1. lithium holmium oxide (LiHoO2) (space group R-3m, rhombohedral): HSE (remark: 4f levels left out) calculated band gap 6.12 eV
2. strontium titanium oxide (Sr7Ti2O11) (space group C2/m, monoclinic): r²SCAN calculated band gap 3.02 eV
3. lithium cobalt iodide (Li2Co3I8) (space group R-3m, rhombohedral): r²SCAN+U calculated band gap 2.00 eV
4. Cu3SSe3Ta (space group R3m, rhombohedral): HSE calculated band gap 2.57 eV
5. F5Mn2O (space group P1, triclinic): HSE calculated band gap 2.59 eV
6. Cl2F2RbTl (space group Cmcm, orthorhombic): HSEsol calculated band gap 3.59 eV
7. scandium niobium boride (ScNb2B4) (space group Immm, orthorhombic): r²SCAN calculated band gap 0.00 eV
8. cesium potassium cadmium telluride (CsKCdTe2) (space group I-4m2, tetragonal): HSEsol calculated band gap 1.45 eV